DFT results

r²SCAN+rVV10 run on RbSb2Te4 (P-1) finished: energy above hull = 0.0 meV/atom, cohesive energy = 2.75 eV/atom, density = 5.56 g/cm³, formation energy with spin-orbit coupling = -0.394 eV/atom
DFT (r2SCAN) run on Ti3Co2Zn3 (P-62m) finished: interband ε2 (3 eV) = 19, interband ε2 (5 eV) = 7.4
DFT (r2SCAN) run on Ce5P4S (Immm) finished: mean Bader charge (Ce) = 1.67 e, mean Bader charge (P) = -1.73 e, mean Bader charge (S) = -1.42 e
DFT (r2SCAN) run on BaHAsO4·H2O (Pbca) finished: quadrupole coupling size (As) = 77.4 MHz, highest NQR line (As) = 38.7 MHz
DFT (r2SCAN) run on RhPt3B (Immm) finished: plasma frequency = 5.14 eV, rms Fermi velocity = 3.95 ×10⁵ m/s, resistivity times mean free path = 8.31 ×10⁻¹⁶ Ω m², lowest plasma frequency = 4.94 eV, highest plasma frequency = 5.42 eV, resistivity times mean free path along best axis = 7.89 ×10⁻¹⁶ Ω m²
DFT (r2SCAN) run on Ag2Zn3Al (C2/m) finished: volume = 16.1 Å³/atom
r²SCAN + SOC run on K4SiS4 (P42/nmc) finished: r2SCAN gap with the coupling = 3.48 eV
DFT (r2SCAN) run on Cu3VTe3S (R3m) finished: electron mass (in the ab plane) = 2.1 m_e, electron mass (along c) = 2.2 m_e
DFT (r2SCAN) run on LaNiPtAl5 (Imm2) finished: field gradient Vzz (La) = 15.0 ×10²¹ V/m², field gradient's asymmetry (La) = 0.06, quadrupole coupling size (La) = 74.8 MHz, highest NQR line (La) = 16.0 MHz, field gradient Vzz (Ni) = 1.37 ×10²¹ V/m², field gradient's asymmetry (Ni) = 0.74
hybrid DFT (HSE06) run on Fr3PuF7 (Cm) finished: calculated band gap = 3.93 eV
hybrid DFT (HSE06) run on C15H18N2O2S (P-1) finished: calculated least direct gap = 3.97 eV, calculated band gap with spin-orbit coupling = 3.95 eV
r²SCAN+U run on hexagonal barium cobaltate finished: mean Bader basin volume (Ba) = 22.5 Å³, mean Bader basin volume (Co) = 6.5 Å³, mean Bader basin volume (O) = 12.4 Å³
r²SCAN+rVV10 run on C18H16O2 (P21/c) finished: field gradient Vzz (O) = -18.7 ×10²¹ V/m², field gradient's asymmetry (O) = 0.37, quadrupole coupling size (O) = 11.6 MHz, highest NQR line (O) = 3.38 MHz
r²SCAN+U run on Cu7Mn11O24 (P1) finished: magnetisation = 0.96 T, spin polarisation at Fermi level = 100 %
DFT (r2SCAN) run on Ba2PdTaO6 (Fm-3m) finished: states at the Fermi level = 0.13 per eV per atom
r²SCAN+U run on NaCo2InF8 (Cmmm) finished: volume = 12.8 Å³/atom
r²SCAN shifted to the HSE06 gap run on Rb2Mg3NpF12 (R-3m) finished: refractive index at 589 nm (across c) = 1.47, refractive index at 589 nm (along c) = 1.45
DFT (r2SCAN) run on K3Ge(OH)S3·H2O (P-1) finished: distance to the next valence band = 0.04 eV
DFT (r2SCAN) run on K2Pt(CN)4I2 (P21/c) finished: elastic constant (C44) = 9.2 GPa, elastic constant (C55) = 10.9 GPa, elastic constant (C66) = 7.9 GPa, elastic constant (C15) = -2.9 GPa, elastic constant (C25) = 1.9 GPa, elastic constant (C35) = 3.8 GPa
DFT (r2SCAN) run on LaRuGeN (P4/nmm) finished: resistivity times mean free path along worst axis = 62.4 ×10⁻¹⁶ Ω m²
DFT (r2SCAN) run on Rh2VSn (I4/mmm) finished: largest spin moment within a sphere = 1.80 μB
DFT (r2SCAN) run on Cr2CoRh (Pmmm) finished: formation energy = 0.05 eV/atom
r²SCAN+rVV10 run on BaSc2P2 (P-3m1) finished: electrons per atom (filled shells, Ba 5p) = 6.0, band centre from the Fermi level (filled shells, Ba 5p) = -13.99 eV, electrons per atom (filled shells, Sc 3d) = 1.8, band centre from the Fermi level (filled shells, Sc 3d) = -2.16 eV, electrons per atom (filled shells, P 3p) = 4.4, band centre from the Fermi level (filled shells, P 3p) = -3.10 eV
DFT (r2SCAN) run on SrPd2Si2 (P4/nmm) finished: shear modulus = 43.2 GPa, Young's modulus = 113 GPa, Poisson ratio = 0.31, density = 6.39 g/cm³, hydrostatic bulk modulus = 100 GPa, universal anisotropy index = 0.61